NdRuSi3 (space group I4mm) was studied in r2SCAN, where its unscreened Drude plasma energy equals 4.39 eV, its smallest eigenvalue of the unscreened plasma frequency tensor equals 4.00 eV, its first (lowest) plasmon energy equals 17.02 eV, its solar absorptance of an opaque sample equals 43 %, its visible light transmission (VLT) through a 10 nm film equals 19 % and its hyperbolic spectral bandwidth Δ(ħω) equals 0.00 eV.
InRu2O6 (space group P-3m1) was studied in r2SCAN, where its DOS at the Fermi level equals 0.31 per eV per atom.
SrCa2In2Ge (space group Cmcm) was studied in r2SCAN, where its atomic volume equals 30.4 A^3/atom.
half-Heusler DyPtSb was studied in r2SCAN shifted to the HSE06 gap (remark: 4f levels left out), where its n_∞ equals 4.00, its ε_∞ equals 16.0, its optical constant n at 589 nm equals 4.83, its photon energy at which the direct absorption coefficient reaches 1 μm⁻¹ equals 0.84 eV, its calculated E_onset − E_g equals 0.06 eV and its photon energy at which the direct absorption coefficient reaches 10 μm⁻¹ equals 1.58 eV.
HfTiB4 (space group Immm) was studied in r2SCAN, where its C_abs/V of a small sphere in water (400–700 nm) equals 15 μm²/μm³ and its C_abs/V of a small sphere in water (700–1350 nm) equals 4.5 μm²/μm³.
K2ZrGe2O6 (space group C2/m) was studied in r2SCAN+SOC, where its spin-orbit-induced spin splitting in the valence band equals 0.00 meV, its spin-splitting coefficient α_VB equals 0.00 eV Å, its conduction-electron spin splitting equals 0.00 meV and its SOC-induced spin-splitting parameter α (conduction band) equals 0.00 eV Å.
Na2BaZnSb2 (space group Pmc21) was studied in r2SCAN+rVV10, where its principal EFG component V_zz at the Ba site equals 5.87 ×10²¹ V/m², its quadrupole asymmetry parameter for barium equals 0.58, its Ba quadrupolar coupling magnitude equals 33.5 MHz, its highest ν_NQR(Ba) equals 17.7 MHz, its principal EFG component V_zz at the Zn site equals 3.08 ×10²¹ V/m² and its quadrupole asymmetry parameter for zinc equals 0.92.
Within r2SCAN+rVV10, HgIF (space group P21/m) is found to have a ΔH_f of -0.98 eV per atom.